Calculated properties

| formula | space group | system | functional | density of electronic states g(E) within roughly 0.2 eV on either side of the Fermi level [states/eV per atom] |
|---|---|---|---|---|
| dihafnium selenide (Hf₂Se) | No. 194 | - | r2SCAN+SOC | 0.379 |
| Ti₂HfS₄Se₂ | No. 8 | at 4 GPa | r2SCAN+D3(BJ) | 0.096 |
| iridium boride Ir₂B₃ | No. 194 | - | LDA (VWN) | 0.226 |
| Y₄Co₄Ga intermetallic | No. 12 | - | LDA | 0.930 |